HISS predicts that an O vacancy near the Al2O3/In-terminated InP(001) interface (0.1 Å into the amorphous Al2O3 from interface 1, the upper cation-terminated (001) face of InP against Al2O3, at a site bonded to 1 Al + 2 In) (remark: one site in one model; a metastable level in HSE06; includes a wider rearrangement of the stack; not converged with the cell's size; the same calculation in HSE06 missed its lab check) has a transition level above valence band of InP (+1/0) of 0.39 eV.
r²SCAN gives a P-site vacancy close to the HfO2/InP(001) interface (In-terminated substrate) (8.0 Å deep in InP, measured from interface 1 (upper cation-terminated (001) face of InP against HfO2), 4 In neighbours) (remark: one site in one model; a metastable level in HSE06; the same calculation in HSE06 missed its lab check) a transition level above valence band of InP (0/-1) of 0.67 eV.